We ran optB88-vdW on rev-vdW-DF2 geometries on an ordered monolayer of the amine C18H39N (R-NH2 → RNH2*, R = octadecyl) on bare α-Al2O3(1-102) (2.74 molecules per nm², 2 per cell) (remark: not checked against measurements) and found that its reaction energy per molecule (from the uncoated surface and the gas, negative if favourable) is -3.77 eV.
We ran r2SCAN+rVV10 on rev-vdW-DF2 geometries on an ordered monolayer of the thiol C7H8S (R-SH → RS* + H*, R = benzyl, H* on a surface anion) on bare AlN(10-10) surface (2.59 molecules/nm², 2 per cell) (remark: not checked against measurements) and found that its reaction energy per molecule (from the uncoated surface and the gas, negative if favourable) is -3.76 eV.
We ran r2SCAN+rVV10 on rev-vdW-DF2 geometries on an ordered monolayer of the thiol C6H5F9S (R-SH → RS* + ½ H2, R = 1H,1H,2H,2H-perfluorohexyl) on pristine Cu(100) (2.25 molecules/nm², 1 per cell) (remark: not checked against measurements; without the metal adatoms that real thiolates bind) and found that its reaction energy per molecule (from the uncoated surface and the gas, negative if favourable) is -2.32 eV.